β-Ge3N4 [P63/m], started as P63 by PBE0@PBE → calculated E_gap 4.05 eV
rhombohedral In4GaN2As3 [R3m] by PET-OMat-S (machine-learned potential) → volume 22.9 A^3/atom
monoclinic B2Nb2SO7 [Cm], ε_biax = -3% in the (010) plane, all other strains zero by PET-OMat-S (machine-learned potential) → strain energy E_s 28.82 meV atom⁻¹, mean biaxial stress (tension positive) -15.85 GPa
CoPS4, freestanding sheet by HSE06 → calculated E_gap 2.17 eV